r2SCAN meta-GGA predicts that hexagonal Co1 P1 Ti1 (P-62m) has a volumetric mass density of 6.30 g/cm^3, an energy relative to competing phases of 72 meV atom⁻¹, an E_coh per atom of 5.32 eV/atom and a total DOS at the Fermi energy of 0.40 per eV per atom.

DFT (PBE) predicts that rhombohedral F6 Mn1 Mo1 (R-3) has a mean atomic volume of 15.9 Å^3/atom.